{"formula": "a free-standing (100) film of 6 cation layers cut from antipolar orthorhombic (Pbca) Hf0.5Zr0.5O2", "case": "indexed on a 10.0 × 5.2 × 5.1 Å cell, Hf and Zr in alternate planes, with 1 HCl taken up on each face per 27 Å² cell", "xc": "one-shot HSE06 on r2SCAN+rVV10 orbitals and geometries", "remark": "not checked against measurements; sensitive to the arrangement of H; the k-mesh can miss a band edge", "electron affinity (from the bulk band edge, mean of both faces) [eV]": 3.42}